First-principles data

Crystal & Case & Method & Remark & C_Q(⁷¹Ga) [MHz] & Quadrupolar asymmetry \\
\hline
a-InGaZnO$_4$ at a low density of 5.53 g/cm³ & Ga atom (bonded to 4 O; 3.94 Å from the defect) at interstitial H (charge -1; as H on metal; nearest metals In at 1.9 Å, In at 2.0 Å, In at 3.6 Å, In at 3.7 Å and In at 3.7 Å) & r²SCAN & such values missed their lab check; a learned potential made the glass; usually not the lowest form at this charge & 14.0 & 0.89 \\